crystal & space group & theory & elastic tensor component C$_{13}$ [GPa] & elastic tensor component C$_{33}$ [GPa] & elastic tensor component C$_{44}$ [GPa] & Voigt-Reuss-Hill Poisson ratio ν$_{VRH}$ & longitudinal sound velocity v$_l$ (polycrystalline) [km s⁻¹] & polycrystalline shear wave velocity [km s⁻¹] \\
\hline
Be1 Li2 Sb2 Zn1 & P$\bar{4}$m2 & SOGGA & 35.37 & 85.80 & 35.83 & 0.249 & 4.441 & 2.568 \\
As1 Cd1 Ga1 S1 & R3m & PBEsol & 38.89 & 126.7 & 24.79 & 0.302 & 4.522 & 2.406 \\